Calculated properties

## polar Pca2₁ phase of HfO₂ with 6.25 cat.% Tm and compensating vacancies on 1.56% of O sites, stress-free, single Hf₃₀Tm₂O₆₃ special quasirandom structure, collective polarization reversal through the nonpolar tetragonal intermediate
DFT-PBEsol results
remark: not checked against measurements; the tetragonal structure is distorted
ΔEsw (switching barrier): 61.7 meV per formula unit
E_reversed − E_initial (dopants fixed in place): 12.9 meV per formula unit
spontaneous polarization Ps (half the switched charge along c): 49.9 μC cm⁻²

## polar Pca2₁ phase of HfO₂ with 6.25 cat.% Mg and 12.5 cat.% Nb, zero stress, one Hf₂₆Nb₄Mg₂O₆₄ SQS supercell, best unconstrained minimum-energy path found for switching 32 f.u.
HSE06 on r2SCAN+rVV10 geometries results
remark: not checked against measurements
ΔEsw (switching barrier): 49.2 meV per formula unit

## polar orthorhombic (Pca21) HfO2 with Gd on 6.25% of the cation sites and compensating vacancies on 1.56% of the O sites, (001) film at -2% biaxial strain, one quasi-random Hf30Gd2O63 cell, lowest unconstrained path found for polarization reversal in 32 formula units
DFT-PBEsol results
remark: not checked against measurements; the path passes a structure below both polar states
ΔEsw (switching barrier): 27.9 meV per formula unit

## polar Pca2₁ phase of ZrO₂ with 3.12 cat.% Y and 3.12 cat.% V, zero stress, one Zr₃₀YVO₆₄ SQS supercell, best unconstrained minimum-energy path found for switching 32 f.u.
DFT (LDA) results
remark: not checked against measurements
ΔEsw (switching barrier): 15.3 meV per formula unit

## ferroelectric orthorhombic (Pca2_1) ZrO₂ with 1.56% uncompensated oxygen vacancies (per O site), biaxially strained (0%) (001) film, Zr₃₂O₆₃ cell, single-domain reversal with O anions crossing the cation planes, through the Pbcm structure
DFT-PBEsol results
remark: not checked against measurements
ΔEsw (switching barrier): 126.0 meV per formula unit
E_reversed − E_initial (dopants fixed in place): 0.1 meV per formula unit
spontaneous polarization Ps (half the switched charge along c): 65.3 μC cm⁻²

## Sn-alloyed polar Pca2₁ ZrO₂ with Sn on 6.25% of cation sites, (111) epitaxial film, biaxial strain of +2%, alloy modelled by one Zr₃₀Sn₂O₆₄ SQS, spatially uniform switching where the spacer layers turn polar and the polar layers turn into spacers
HSE06 on r2SCAN+rVV10 geometries results
remark: not checked against measurements; may be too low, as this method's own top may lie elsewhere; another path to the same state is lower
ΔEsw (switching barrier): 18.1 meV per formula unit

## polar Pca2₁ phase of ZrO₂ with 12.5 cat.% Sc and compensating vacancies on 3.12% of O sites, (001)-oriented film at 0% epitaxial strain, biaxial, one Zr₂₈Sc₄O₆₂ special quasirandom structure, uniform switching through the Pbcm phase, oxygen ions passing through the cation planes
r2SCAN+rVV10 results
remark: not checked against measurements
ΔEsw (switching barrier): 169.0 meV per formula unit
E_reversed − E_initial (dopants fixed in place): 12.7 meV per formula unit
spontaneous polarization Ps (half the switched charge along c): 74.4 μC cm⁻²

## polar orthorhombic (Pca21) ZrO₂ with N on 1.56% of the anion sites and F on 1.56% of the anion sites, Zr₃₂O₆₂NF cell at zero stress, coherent polarization reversal along the Pbcm pathway, O ions moving across the cation planes
DFT (LDA) results
remark: not checked against measurements
ΔEsw (switching barrier): 131.7 meV per formula unit
E_reversed − E_initial (dopants fixed in place): 2.9 meV per formula unit
spontaneous polarization Ps (half the switched charge along c): 65.6 μC cm⁻²